PBE run on Al3CrNd2 [P63/mmc] finished: formation energy per atom = -0.21 eV atom⁻¹
SevenNet-0 (machine-learned potential) run on AlAsInSb [Pm] finished: formation energy per atom = -0.24 eV atom⁻¹
PBE run on Hg2Zn2TeSe3 [Fmm2] finished: formation energy per atom = -0.40 eV atom⁻¹
PBE run on PtS6Sn2 [P-3m1] (remark: doubtful: it includes the strain energy of another functional's geometry) finished: formation energy per atom = -0.32 eV atom⁻¹
PBE run on TiTaO4 [Cmc21] finished: formation energy per atom = -2.72 eV atom⁻¹
PET-OMat-S (machine-learned potential) run on N2SnZn [P-6m2] (remark: doubtful: it includes the strain energy of another functional's geometry) finished: formation energy per atom = 0.73 eV atom⁻¹
r2SCAN run on As2Cs2Sn [Ibam] finished: formation energy per atom = -0.59 eV atom⁻¹
PET-OMat-S+D3(BJ) (machine-learned potential) run on Sc3Al2N5 [I4/mmm] finished: formation energy per atom = -1.71 eV atom⁻¹
PBE run on Al3Cu5 [P-6m2] finished: formation energy per atom = -0.14 eV atom⁻¹
PW91 run on AlGa2N3 [P63mc] (remark: doubtful: it includes the strain energy of another functional's geometry) finished: formation energy per atom = -0.82 eV atom⁻¹
r2SCAN run on FeHf2NaO6 [Amm2] (remark: not the ground state) finished: formation energy per atom = -2.69 eV atom⁻¹
PW91 run on ZrMoN2 [P-6m2] (remark: doubtful: it includes the strain energy of another functional's geometry) finished: formation energy per atom = -1.18 eV atom⁻¹
r2SCAN run on C2GePb3 [P3m1] finished: formation energy per atom = 1.12 eV atom⁻¹
SevenNet-l3i5 (machine-learned potential) run on δ′-NNb finished: formation energy per atom = -1.07 eV atom⁻¹ [observed: NNb (phase not stated): formation enthalpy -235.1 kJ/mol (298 K)]
PBEsol run on Sc2InAlN4 [R3m] finished: formation energy per atom = -1.28 eV atom⁻¹
PBEsol+D3(BJ) run on CuPt-ordered In2AsSb [R3m] finished: formation energy per atom = -0.05 eV atom⁻¹
SevenNet-0 (machine-learned potential) run on PtTe4Ti [P2/m] (remark: doubtful: it includes the strain energy of another functional's geometry) finished: formation energy per atom = -0.55 eV atom⁻¹
PET-OMat-S (machine-learned potential) run on Al6Cu2Ru [P-3m1] finished: formation energy per atom = -0.23 eV atom⁻¹
PET-OMat-S (machine-learned potential) run on NiPtRu2 [Cmmm] finished: formation energy per atom = 0.15 eV atom⁻¹
PBE run on Fe3NdNi2Zn [P63/mmc] finished: formation energy per atom = -0.10 eV atom⁻¹
r2SCAN+rVV10 run on W2MoCrN4 [P3m1] (remark: doubtful: it includes the strain energy of another functional's geometry) finished: formation energy per atom = -0.48 eV atom⁻¹
r2SCAN run on Hf3Nb3Al6C10 [P-3m1] (remark: doubtful: it includes the strain energy of another functional's geometry) finished: formation energy per atom = -0.61 eV atom⁻¹
TPSS run on CGePbSn [Pmm2] (remark: doubtful: it includes the strain energy of another functional's geometry) finished: formation energy per atom = 0.76 eV atom⁻¹
rSCAN run on Al2As2In2PSb [Pmm2] (remark: doubtful: it includes the strain energy of another functional's geometry) finished: formation energy per atom = -0.42 eV atom⁻¹